m-HfO2, sulfur substituting for oxygen neighboring zirconium substituting for hafnium, charge -1, spin 1/2, on the O site with 3 Hf at a mean 2.08 Å, about C1 symmetry, nucleus: Hf with 6 O at 2.04 to 2.34 Å and 1 S at 2.37 Å, 4.47 Å from the atom with the most spin
functional: DFT-HSE06
remark: hardly checked against measurements for such a metal; the isotropic part lacks core polarization
isotropic hyperfine coupling constant of ¹⁷⁷Hf: 8.11 MHz
dipolar ¹⁷⁷Hf hyperfine coupling constant T (A∥ = a_iso + 2T): 0.44 MHz